Formula; Space group; System; Method; Result
Cr2Sr3N8; R-3m; on the lattice of Sr3Cr2O8; HLE17; "DOS near E_F (about ±0.4 eV) 0.184 states/eV per atom; spin polarisation of the electronic states near the Fermi level -100 %; largest atomic spin magnetic moment 1.194 μB"
Al2In2NAs3; Pmm2; -; DFT-PBEsol; volume per atom 21.5 Å³/atom